Simulation summary

At the r2SCAN meta-GGA level, Sc5In2 (R-3m) shows a T_Curie of 16 K, a T_MF of 19 K, a θ_CW of 19 K and an energy span of the magnon dispersion of 90 meV.

According to r2SCAN meta-GGA, YNi4Cd (F-43m) has a T_Curie of 47 K, a T_MF of 64 K, a θ_CW of 64 K and an energy span of the magnon dispersion of 318 meV.